tetragonal AgCuHfTi (space group P4mm) by mBEEF -> electronic density of states near the Fermi level (within about 0.2 eV) 0.559 states/eV per atom, ⟨v$_F$⟩ 4.162 10⁵ m/s
orthorhombic ordered MgSn$_{0.5}$Ge$_{0.5}$N$_2$ (space group Pmn2$_1$), -1.5% uniaxial strain along [100] by PBEsol -> static relative permittivity 9.8